{"formula": "Nb1 O1 Zr3", "sg": "Pm-3m, no. 221", "xc": "DFT-r2SCAN", "permittivity at 633 nm (ε1)": -4.8, "permittivity at 633 nm (ε2)": 23}
{"formula": "Cu1 O1 Se1 Sr1", "sg": "P63mc, no. 186", "xc": "DFT-r2SCAN", "permittivity at 633 nm (ε1)": -0.17, "permittivity at 633 nm (ε2)": 2.7}
{"formula": "Ni4 Pd3 V1", "sg": "I4/mmm, no. 139", "xc": "DFT-r2SCAN", "permittivity at 633 nm (ε1)": -18, "permittivity at 633 nm (ε2)": 30}
{"formula": "FeCo2Ni", "sg": "P4/mmm", "xc": "DFT-r2SCAN", "permittivity at 633 nm (ε1)": -8.4, "permittivity at 633 nm (ε2)": 25}
{"formula": "Ir6 Ni1 Ru2", "sg": "C2/m, no. 12", "xc": "DFT-r2SCAN", "permittivity at 633 nm (ε1)": -27, "permittivity at 633 nm (ε2)": 40}
{"formula": "Pd5PtGa2", "sg": "Pbam", "xc": "DFT-r2SCAN", "permittivity at 633 nm (ε1)": -0.07, "permittivity at 633 nm (ε2)": 35}
{"formula": "Al1 La5 S4", "sg": "I4/m, no. 87", "xc": "r2SCAN+rVV10", "permittivity at 633 nm (ε1)": -0.90, "permittivity at 633 nm (ε2)": 7.4}
{"formula": "Au4 Ba2 Mg1 Si3", "sg": "P-4m2, no. 115", "xc": "DFT-r2SCAN", "permittivity at 633 nm (ε1)": 0.11, "permittivity at 633 nm (ε2)": 17}
{"formula": "Pt9 W1 Zn2", "sg": "P4/mmm, no. 123", "xc": "DFT-r2SCAN", "permittivity at 633 nm (ε1)": -5.4, "permittivity at 633 nm (ε2)": 48}
{"formula": "Au1 Se1 Te2 Y4", "sg": "P2/m, no. 10", "xc": "r2SCAN+rVV10", "permittivity at 633 nm (ε1)": 2.8, "permittivity at 633 nm (ε2)": 7.2}
{"formula": "Ca2 Cu2 In1", "sg": "Cmmm, no. 65", "xc": "DFT-r2SCAN", "permittivity at 633 nm (ε1)": -10, "permittivity at 633 nm (ε2)": 9.1}
{"formula": "B2 Ga1 Ru5 Sc2", "sg": "P4/mbm, no. 127", "xc": "DFT-r2SCAN", "permittivity at 633 nm (ε1)": -0.23, "permittivity at 633 nm (ε2)": 12}
{"formula": "Ca1 Rh2 Si2", "sg": "I4/mmm, no. 139", "xc": "DFT-r2SCAN", "permittivity at 633 nm (ε1)": -1.0, "permittivity at 633 nm (ε2)": 16}
{"formula": "Mg1 Pt4 Sc2 Y1", "sg": "R-3m, no. 166", "xc": "DFT-r2SCAN", "permittivity at 633 nm (ε1)": -7.8, "permittivity at 633 nm (ε2)": 11}
{"formula": "Cu1 Sc1 Zn1", "sg": "P-6m2, no. 187", "xc": "DFT-r2SCAN", "permittivity at 633 nm (ε1)": -11, "permittivity at 633 nm (ε2)": 9.8}
{"formula": "Au3 Sc1 Zn2", "sg": "P-3m1, no. 164", "xc": "DFT-r2SCAN", "permittivity at 633 nm (ε1)": -12, "permittivity at 633 nm (ε2)": 13}
{"formula": "N1 P2 Zr6", "sg": "C2/m, no. 12", "xc": "DFT-r2SCAN", "permittivity at 633 nm (ε1)": 3.8, "permittivity at 633 nm (ε2)": 22}
{"formula": "Li4RhIn", "sg": "P21/m", "xc": "DFT-r2SCAN", "permittivity at 633 nm (ε1)": -9.4, "permittivity at 633 nm (ε2)": 14}
{"formula": "Ta4NbMo5", "sg": "P4/mmm", "xc": "DFT-r2SCAN", "permittivity at 633 nm (ε1)": -3.1, "permittivity at 633 nm (ε2)": 17}
{"formula": "Ir1 Pt6 Rh1", "sg": "P4/mmm, no. 123", "xc": "DFT-r2SCAN", "permittivity at 633 nm (ε1)": -25, "permittivity at 633 nm (ε2)": 23}
{"formula": "Rh2Pt3", "sg": "I4/mmm", "xc": "DFT-r2SCAN", "permittivity at 633 nm (ε1)": -27, "permittivity at 633 nm (ε2)": 25}
{"formula": "Ag3 Al1", "sg": "I4/mmm, no. 139", "xc": "DFT-r2SCAN", "permittivity at 633 nm (ε1)": -13, "permittivity at 633 nm (ε2)": 8.3}
{"formula": "Ag1 Pt1 Zn6", "sg": "P-6m2, no. 187", "xc": "DFT-r2SCAN", "permittivity at 633 nm (ε1)": -11, "permittivity at 633 nm (ε2)": 5.9}
{"formula": "Au7 Ga3", "sg": "P63mc, no. 186", "xc": "DFT-r2SCAN", "permittivity at 633 nm (ε1)": -16, "permittivity at 633 nm (ε2)": 25}